DFT results

formula & symmetry & system & method & remark & result \\
\hline
tetragonal V$_{3}$W$_{5}$ (110) surface & P4/mmm & 8.7 Å film & HSE & doubtful & density of states within about 0.2 eV of the Fermi energy 0.500 states/eV per atom \\
monoclinic CoNi$_{2}$Au$_{3}$Sn$_{6}$ (100) surface & C2/m & 6.3 Å film & GGA-PBEsol & doubtful & density of states within about 0.2 eV of the Fermi energy 0.796 states/eV per atom \\
Co3AlSi5 & C2/c & (110) surface, 9.7 Å film & r²SCAN+rVV10 & - & density of states within about 0.2 eV of the Fermi energy 0.543 states/eV per atom \\
monoclinic V$_{3}$S$_{4}$ (010) surface & C2/m & 6.4 Å film & GGA-PBEsol & not the ground state & density of states within about 0.2 eV of the Fermi energy 0.680 states/eV per atom; spin polarization around the Fermi energy 22.17 %; highest spin moment of any atom 0.992 μ_B \\